Simulation summary

Formula  Symmetry  System  Theory  Remark  Result  experiment
cubic MnFe₂Si  F4̄3m  (100) slab  r2SCAN  -  γ_surf 1.98 J m-2  -
monoclinic AlYCaSiO₆  Pc  -  r2SCAN  -  bulk modulus K 211 GPa  -
Mo7B3  P63mc  -  r2SCAN  -  crystal density 9.27 g/cm^3; ΔE vs. competing phases 74 meV per atom; cohesion energy 6.04 eV per atom; Fermi-level density of states 0.61 per eV per atom  -
Y3Ni2Ge3  Cmcm  (041) surface, no spin  r2SCAN  -  γ_surf 1.19 J m-2  -
orthorhombic IrTa  Pmma  -  r2SCAN  -  rigidity modulus 95 GPa; Young's modulus (Y) 256 GPa  -
orthorhombic BeCdSe₂  Pna2₁  -  a model fitted to full electron-phonon transport (PBEsol, on bands fitted to HSE06's)  -  optimal orientation-averaged n-type S²σ from a model fitted to full e-ph matrix elements 5.3 μW/(cm K²)  -
orthorhombic Ni₄KP₂  Cmmm  -  r2SCAN  -  rigidity modulus 29 GPa; Young's modulus (Y) 76 GPa  -
trigonal Zr₆N  P3̄1m  (0001) slab  r2SCAN  -  electron work function 4.27 eV  -
orthorhombic zinc tin nitride  Pna2₁  -  r2SCAN  -  rigidity modulus 70 GPa; Young's modulus (Y) 183 GPa  -
orthorhombic Ti₂GdNaO₆  Pmc2₁  -  r2SCAN+U  -  crystal density 5.51 g/cm^3; ΔE vs. competing phases -30 meV per atom  -
monoclinic NbTi₂C  C2/m  (201) slab  r2SCAN  perhaps lowered by a distortion  γ_surf 2.04 J m-2  -
orthorhombic Al₃CoEr  Pnma  -  r2SCAN  -  rigidity modulus 64 GPa; Young's modulus (Y) 159 GPa  -
clinoenstatite (MgSiO3)  P21/c  -  HSE06  -  calculated minimum direct band gap 6.75 eV  MgSiO3 (enstatite, Pbca): band gap 8.8 eV (300 K, normal-incidence specular reflectance)
rhombohedral CuCo₈Hf₃  R3m  u: 6.9, double counting: fixed, bands: pbesol, kelvin: 600  PBEsol+DMFT at 600 K with U = 6.9 eV and a fixed double counting  with mostly assumed scattering  paramagnetic PF (DMFT, 600 K) 4.8 μW/(cm K²); κe(600 K) from paramagnetic DMFT 15.7 W/(m K)  -
SnTe3  P21/m  -  r2SCAN+rVV10  -  net magnetic moment μ 0.00 μB/atom  -
rhombohedral Pm₂TlI₂  R3̄m  -  rev-vdW-DF2  -  crystal density 7.06 g/cm^3; ΔE vs. competing phases 1 meV per atom; Fermi-level density of states 0.38 per eV per atom  -
tetragonal Sb₂OTe₂  P4/nmm  -  HSE06+D3  -  crystal density 6.96 g/cm^3; ΔE vs. competing phases 194 meV per atom  -
tetragonal SnMgHo  I4/mmm  -  r2SCAN  -  ΔEf -0.65 eV per atom  -
BaCrF7  P21/c  -  r2SCAN  -  ΔEf -3.02 eV per atom  -
cubic HgSc₃N  Pm3̄m  -  r2SCAN  -  volume 17.3 Å^3/atom  -
HfAsTe  Immm  -  Boltzmann equation in r2SCAN  -  fractional contribution of intermode tunnelling to κph at T = 300 K from the phonon Boltzmann equation in r2SCAN 0.60 %; mean phonon Γ/ω (r2SCAN, 300 K) 0.3 %  -
orthorhombic HfSc₃Si₈  Pmm2  -  r2SCAN  -  ΔEf -0.53 eV per atom  -
SrPd3Bi2  C2/m  -  r2SCAN+rVV10  -  volume 22.4 Å^3/atom  -
hexagonal ordered Hf₀.₁₂₅Zr₀.₈₇₅  P6̄m2  spin-orbit: if heavy  Ziman's formula (on r2SCAN's electron-phonon coupling, with PBEsol's spin-orbit correction)  -  phonon-limited temperature coefficient of resistivity α (300 K) 0.350 % per K  -